* rhombohedral Na4Ce3PuS8 (space group R-3m, No. 166): DFT (r2SCAN) m*_DOS (electrons) 16 m₀, Nc at 300 K 1.6e+21 cm^-3, splitting between the lowest CB and the next like-spin CB 0.05 eV, mh* (DOS) 18 m₀, valence-band effective DOS at 300 K 1.9e+21 cm^-3, energy separation to the next valence band of the same spin 0.02 eV
* triclinic BaAgCd2F8 (space group P-1, No. 2): DFT (r2SCAN) m*_DOS (electrons) 13 m₀, Nc at 300 K 1.2e+21 cm^-3, splitting between the lowest CB and the next like-spin CB 1.99 eV, hole effective mass 47 m₀, mh* (DOS) 18 m₀, valence-band effective DOS at 300 K 2e+21 cm^-3
* Ag2In2TeSe3 (space group C2): r²SCAN+rVV10 m*_DOS (electrons) 0.066 m₀, Nc at 300 K 4.3e+17 cm^-3, energy difference between the first and second conduction bands 2.08 eV, hole effective mass 0.50 m₀, mh* (DOS) 0.62 m₀, valence-band effective DOS at 300 K 1.2e+19 cm^-3
* orthorhombic VSi2O6 (space group Pbca, No. 61): r²SCAN+U m*_DOS (electrons) 13 m₀, Nc at 300 K 1.2e+21 cm^-3, splitting between the lowest CB and the next like-spin CB 0.00 eV, energy of the opposite-spin conduction band minimum above the CBM 0.82 eV, hole effective mass 18 m₀, mh* (DOS) 14 m₀
* monoclinic (C12H10O4N2)Cl2 (space group C2, No. 5): r²SCAN+rVV10 m*_DOS (electrons) 11 m₀, Nc at 300 K 9.8e+20 cm^-3, energy difference between the first and second conduction bands 0.48 eV, hole effective mass 9.0 m₀, mh* (DOS) 12 m₀, valence-band effective DOS at 300 K 1.1e+21 cm^-3
* rhombohedral Rb8H3Cl4F (space group R-3m, No. 166): r²SCAN+rVV10 m*_DOS (electrons) 0.59 m₀, Nc at 300 K 1.1e+19 cm^-3, energy difference between the first and second conduction bands 0.33 eV, hole effective mass 20 m₀, mh* (DOS) 15 m₀, valence-band effective DOS at 300 K 1.5e+21 cm^-3
* rhombohedral Li2SrCaCl6 (space group R3, No. 146): r²SCAN+rVV10 m*_DOS (electrons) 0.47 m₀, Nc at 300 K 8e+18 cm^-3, energy difference between the first and second conduction bands 0.64 eV, hole effective mass 3.7 m₀, mh* (DOS) 4.3 m₀, valence-band effective DOS at 300 K 2.3e+20 cm^-3
* Tl3Tb2YS6 (space group C2/m): r²SCAN+rVV10 m*_DOS (electrons) 2.7 m₀, Nc at 300 K 1.1e+20 cm^-3, energy difference between the first and second conduction bands 0.03 eV, hole effective mass 0.36 m₀, mh* (DOS) 0.40 m₀, valence-band effective DOS at 300 K 6.3e+18 cm^-3
* Na2CuHgF8 (space group P-1): DFT (r2SCAN) m*_DOS (electrons) 10 m₀, Nc at 300 K 8e+20 cm^-3, splitting between the lowest CB and the next like-spin CB 0.12 eV, energy of the opposite-spin conduction band minimum above the CBM 0.20 eV, hole effective mass 28 m₀, mh* (DOS) 15 m₀
* Rb2HfBr4F2 (space group C2/m): r²SCAN+rVV10 m*_DOS (electrons) 4.2 m₀, Nc at 300 K 2.1e+20 cm^-3, energy difference between the first and second conduction bands 1.12 eV, hole effective mass 1.7 m₀, mh* (DOS) 1.9 m₀, valence-band effective DOS at 300 K 6.8e+19 cm^-3
* InHfRuO6 (space group P42nm): DFT (r2SCAN) m*_DOS (electrons) 1.5 m₀, Nc at 300 K 4.6e+19 cm^-3, splitting between the lowest CB and the next like-spin CB 0.41 eV, hole effective mass 3.6 m₀, mh* (DOS) 7.9 m₀, valence-band effective DOS at 300 K 5.5e+20 cm^-3
* orthorhombic lithium metathiogermanate (space group Cmc21, No. 36): DFT (r2SCAN) m*_DOS (electrons) 2.0 m₀, Nc at 300 K 7e+19 cm^-3, energy difference between the first and second conduction bands 0.19 eV, hole effective mass 1.2 m₀, mh* (DOS) 2.1 m₀, valence-band effective DOS at 300 K 7.9e+19 cm^-3
* LiBaCuF6 (space group P312): DFT (r2SCAN) m*_DOS (electrons) 26 m₀, Nc at 300 K 3.3e+21 cm^-3, splitting between the lowest CB and the next like-spin CB 0.00 eV, hole effective mass 12 m₀, mh* (DOS) 12 m₀, valence-band effective DOS at 300 K 1.1e+21 cm^-3
* Cu2ZnO4 (space group Fd-3m): DFT (r2SCAN) m*_DOS (electrons) 1.2 m₀, Nc at 300 K 3.2e+19 cm^-3, splitting between the lowest CB and the next like-spin CB 0.00 eV, energy of the opposite-spin conduction band minimum above the CBM 3.38 eV, hole effective mass 3.4 m₀, mh* (DOS) 3.6 m₀
* orthorhombic zinc tellurite (space group Pnma, No. 62): DFT (r2SCAN) m*_DOS (electrons) 2.5 m₀, Nc at 300 K 9.9e+19 cm^-3, energy difference between the first and second conduction bands 0.00 eV, hole effective mass 1.3 m₀, mh* (DOS) 1.5 m₀, valence-band effective DOS at 300 K 4.6e+19 cm^-3
* YBi3Se6 (space group P21/m): r²SCAN+rVV10 m*_DOS (electrons) 0.96 m₀, Nc at 300 K 2.3e+19 cm^-3, energy difference between the first and second conduction bands 0.26 eV, hole effective mass 0.93 m₀, mh* (DOS) 1.1 m₀, valence-band effective DOS at 300 K 2.7e+19 cm^-3